Formula  Space group  System  observed  Theory  Remark  Theoretical band gap [eV]
Cs2LaCuBr6  Fm-3m  -  -  HSE06  -  4.13
Ba2Na4O9P2  #139  -  -  HSE06  -  4.82
MgO3V  #141  -  -  r2SCAN+U  -  2.39
CsHoS2  #140  -  -  r2SCAN+rVV10  4f levels left out  2.96
Bi2Cl3Cs3I6  #164  -  band gap = 2.07 eV  HSE06  -  2.76
At2Ba2BiFr  #164  -  -  r2SCAN+rVV10  -  1.01
rock-salt MnTe  Fm-3m  -  MnTe (hexagonal, P63/mmc): optical gap = 1.25 eV (300 K, optical absorption and reflection)  HSE06  -  0.94
Ag3Cd3Tb  #42  -  -  r2SCAN  4f levels left out  0.00
ordered Hf0.5Ti0.5F4  #15  -  -  HSE06  -  6.28
Cs4Fe2S5  #2  -  -  HSE06  -  2.85
In4La2Pt2Y3  #55  -  -  r2SCAN  -  0.00
cobalt oxyhydroxide  #160  -  -  HSE06  -  4.09
BrI3Th  #76  -  -  HSE06  -  2.94
MnNiO6Se2  #14  -  -  r2SCAN+U  -  2.83
CuO3Ru  #5  -  -  r2SCAN  -  0.07
B2BeF2O3  #146  start: r²SCAN  -  GW (G₀W₀@r2SCAN)  -  11.80
B2NiSc2  #71  -  -  r2SCAN  -  0.00
ordered CsMg0.5Hg0.5F3  #225  -  -  HSE06  -  5.04
CuMg2AlSe4  I-42m  -  -  HSE06  -  2.72
F12Li5Ni2  #5  -  -  r2SCAN+U  -  1.33
DyHO  #62  -  -  HSE06  4f levels left out  4.01
Cr2CCl2  R-3m  -  -  r2SCAN+rVV10  -  1.39
La2Mn2O10Sr5  #139  -  -  r2SCAN+U  -  0.00
As2Rb2Sn  #72  -  -  HSE06  -  1.47
Cu2NaNbS4  #40  -  -  r2SCAN  -  1.92
HfIr6Ta  #123  -  -  PBE  -  0.00
Cl4H4NP  #2  -  -  r2SCAN+D4  -  3.94
perovskite BaS3U  -  -  -  r2SCAN+rVV10  -  0.48
MnSeO3·H2O  Ama2  -  -  r2SCAN+U  -  3.58
AuBaSn  #194  -  -  r2SCAN  -  0.00
GaO2Y  #160  -  -  r2SCANh  -  2.82
Na2AgHgF6  P21/c  -  -  r2SCAN  -  1.17